Q: What does r²SCAN give for the Ni_{P} (q = 0) defect in MnNi5P (P4/mmm) (simulation box of 28 atoms)?
A: The mean outward shift of the defect site's first shell of neighbours is 0.067 Å and the largest shift of a host atom is 0.068 Å.

Task: estimate the r²SCAN result for the V_{Zr} (q = 0) defect in Hf3ZrP4 (P3m1) (simulation box of 32 atoms).
Answer: mean outward shift of the defect site's first shell of neighbours -0.035 Å and largest shift of a host atom 0.111 Å